Calculated properties

r²SCAN+rVV10 run on magnesium cadmium selenide MgCdSe2 (#115) finished: lattice thermal conductivity κa at 300 K from r2SCAN BTE calculations = 7.22 W m-1 K-1, component of the lattice thermal conductivity tensor along b at 300 K (DFT-r2SCAN, BTE) = 7.22 W m-1 K-1, lattice thermal conductivity along [001] at 300 K obtained by solving the BTE with r2SCAN force constants = 6.01 W m-1 K-1, cutoff MFP giving half of the total lattice thermal conductivity at 300 K by the BTE with the r2SCAN meta-GGA = 71.8 nm, isotope-pure κph at T = 300 K, averaged over directions (BTE, r2SCAN) = 7.03 W m-1 K-1, four-phonon contribution to the total scattering rate of heat-carrying phonons at 300 K (BTE, r2SCAN) = 21.5 %
r²SCAN+rVV10 run on Cd2Sn2SbP3 (#5) finished: lattice thermal conductivity κa at 300 K from r2SCAN BTE calculations = 8.29 W m-1 K-1, component of the lattice thermal conductivity tensor along b at 300 K (DFT-r2SCAN, BTE) = 7.62 W m-1 K-1, lattice thermal conductivity along [001] at 300 K obtained by solving the BTE with r2SCAN force constants = 9.09 W m-1 K-1, cutoff MFP giving half of the total lattice thermal conductivity at 300 K by the BTE with the r2SCAN meta-GGA = 261.2 nm, isotope-pure κph at T = 300 K, averaged over directions (BTE, r2SCAN) = 8.57 W m-1 K-1, four-phonon contribution to the total scattering rate of heat-carrying phonons at 300 K (BTE, r2SCAN) = 15.5 %
r²SCAN run on NaBC (#194) finished: lattice thermal conductivity κa at 300 K from r2SCAN BTE calculations = 114.59 W m-1 K-1, component of the lattice thermal conductivity tensor along b at 300 K (DFT-r2SCAN, BTE) = 114.59 W m-1 K-1, lattice thermal conductivity along [001] at 300 K obtained by solving the BTE with r2SCAN force constants = 26.53 W m-1 K-1, cutoff MFP giving half of the total lattice thermal conductivity at 300 K by the BTE with the r2SCAN meta-GGA = 52.2 nm, isotope-pure κph at T = 300 K, averaged over directions (BTE, r2SCAN) = 95.36 W m-1 K-1, four-phonon contribution to the total scattering rate of heat-carrying phonons at 300 K (BTE, r2SCAN) = 10.0 %
r²SCAN run on potassium samarium sulfide KSmS2 (#166) finished: lattice thermal conductivity κa at 300 K from r2SCAN BTE calculations = 4.96 W m-1 K-1, component of the lattice thermal conductivity tensor along b at 300 K (DFT-r2SCAN, BTE) = 4.96 W m-1 K-1, lattice thermal conductivity along [001] at 300 K obtained by solving the BTE with r2SCAN force constants = 2.28 W m-1 K-1, cutoff MFP giving half of the total lattice thermal conductivity at 300 K by the BTE with the r2SCAN meta-GGA = 21.3 nm, isotope-pure κph at T = 300 K, averaged over directions (BTE, r2SCAN) = 4.17 W m-1 K-1, four-phonon contribution to the total scattering rate of heat-carrying phonons at 300 K (BTE, r2SCAN) = 7.8 %
r²SCAN run on ZrGe2O6 (#162) finished: lattice thermal conductivity κa at 300 K from r2SCAN BTE calculations = 17.74 W m-1 K-1, component of the lattice thermal conductivity tensor along b at 300 K (DFT-r2SCAN, BTE) = 17.74 W m-1 K-1, lattice thermal conductivity along [001] at 300 K obtained by solving the BTE with r2SCAN force constants = 15.90 W m-1 K-1, cutoff MFP giving half of the total lattice thermal conductivity at 300 K by the BTE with the r2SCAN meta-GGA = 53.9 nm, isotope-pure κph at T = 300 K, averaged over directions (BTE, r2SCAN) = 17.55 W m-1 K-1, four-phonon contribution to the total scattering rate of heat-carrying phonons at 300 K (BTE, r2SCAN) = 2.3 %
r²SCAN run on zinc molybdenum nitride Zn3MoN4 (#31) finished: lattice thermal conductivity κa at 300 K from r2SCAN BTE calculations = 30.37 W m-1 K-1, component of the lattice thermal conductivity tensor along b at 300 K (DFT-r2SCAN, BTE) = 28.99 W m-1 K-1, lattice thermal conductivity along [001] at 300 K obtained by solving the BTE with r2SCAN force constants = 35.11 W m-1 K-1, cutoff MFP giving half of the total lattice thermal conductivity at 300 K by the BTE with the r2SCAN meta-GGA = 221.2 nm, isotope-pure κph at T = 300 K, averaged over directions (BTE, r2SCAN) = 33.86 W m-1 K-1, four-phonon contribution to the total scattering rate of heat-carrying phonons at 300 K (BTE, r2SCAN) = 6.6 %
r²SCAN+rVV10 run on Cu2HgSiTe2Se2 (#5) finished: lattice thermal conductivity κa at 300 K from r2SCAN BTE calculations = 1.44 W m-1 K-1, component of the lattice thermal conductivity tensor along b at 300 K (DFT-r2SCAN, BTE) = 1.67 W m-1 K-1, lattice thermal conductivity along [001] at 300 K obtained by solving the BTE with r2SCAN force constants = 1.69 W m-1 K-1, cutoff MFP giving half of the total lattice thermal conductivity at 300 K by the BTE with the r2SCAN meta-GGA = 62.1 nm, isotope-pure κph at T = 300 K, averaged over directions (BTE, r2SCAN) = 1.53 W m-1 K-1, four-phonon contribution to the total scattering rate of heat-carrying phonons at 300 K (BTE, r2SCAN) = 22.9 %
r²SCAN run on Cu2In2TeS3 (#5) finished: lattice thermal conductivity κa at 300 K from r2SCAN BTE calculations = 6.69 W m-1 K-1, component of the lattice thermal conductivity tensor along b at 300 K (DFT-r2SCAN, BTE) = 6.25 W m-1 K-1, lattice thermal conductivity along [001] at 300 K obtained by solving the BTE with r2SCAN force constants = 6.57 W m-1 K-1, cutoff MFP giving half of the total lattice thermal conductivity at 300 K by the BTE with the r2SCAN meta-GGA = 136.6 nm, isotope-pure κph at T = 300 K, averaged over directions (BTE, r2SCAN) = 6.57 W m-1 K-1, four-phonon contribution to the total scattering rate of heat-carrying phonons at 300 K (BTE, r2SCAN) = 16.2 %